RPBE//rev-vdW-DF2 predicts that the reaction Ni(tmeda)* → Ni* + tmeda* on Al/Ni-terminated NiAl(110) (tmeda: tetramethylethylenediamine) (remark: DFT didn't follow the whole path) has an E_a from the adsorbed reactant of 1.12 eV.
r²SCAN+rVV10//rev-vdW-DF2 predicts that the reaction cyclo[CH2CHCHCHCHCH]* → C6H6* + H* on Al-terminated Al3Ti(110) (remark: the same calculation in rev-vdW-DF2 missed its lab check) has an E_a from the adsorbed reactant of 0.82 eV.
r²SCAN+rVV10//rev-vdW-DF2 gives BH3(a) → BH2(a) + H(a) on the Mo(110) surface with a preadsorbed fluorine density of 10.7 atoms/nm² (A = 1.12 nm²) (remark: the same calculation in rev-vdW-DF2 missed its lab check on clean surfaces' barriers; the layer rearranges into a higher form than its reference, and a lower one may exist; the layer has a lower arrangement that the search missed) an E_a from the adsorbed reactant of 0.11 eV and a transition-state energy relative to the separately adsorbed products of 0.47 eV.
r²SCAN+rVV10//rev-vdW-DF2 gives the reaction CH3CH2CH2CH3* → CH3CH2CH2CH2* + H* on Al/Sc-terminated Al3Sc(111) (remark: the same calculation in rev-vdW-DF2 missed its lab check) an E_a from the adsorbed reactant of 1.32 eV and an energy of the activated complex relative to the reactant in the gas phase of 0.90 eV.
rev-vdW-DF2 predicts that the reaction cyclo[CH(SiH)CHCHCHCH]* → cyclo[CH(Si)CHCHCHCH]* + H* on Si-terminated NiSi2(111) (remark: this method missed its lab check) has an E_a from the adsorbed reactant of 0.73 eV.
optB88-vdW//rev-vdW-DF2 predicts that the reaction CH3N(C)CH* → CH3NC* + CH* on Rh(111) (remark: the same calculation in rev-vdW-DF2 missed its lab check) has an E_a from the adsorbed reactant of 0.64 eV.
rev-vdW-DF2 gives MoOCl4* → MoOCl3* + Cl* on Si-terminated tetragonal MoSi2(112) with 16.9 preadsorbed Si atoms/nm² (A = 1.24 nm²) (remark: this method missed its lab check on clean surfaces' barriers; the surface itself rearranges; the layer rearranges into a lower form than its reference; the layer has a lower arrangement that the search missed; the saddle has no imaginary mode on a rigid slab; counts from the reactant's rearranged layer; the saddle is mainly another motion than the bond's breaking) an E_a from the adsorbed reactant of 0.31 eV.
RPBE//rev-vdW-DF2 predicts that cyclo[CCCHCHCHCH]_ads → cyclo[CCCCHCHCH]_ads + H_ads at the iridium (111) surface has an E_a from the adsorbed reactant of 1.30 eV.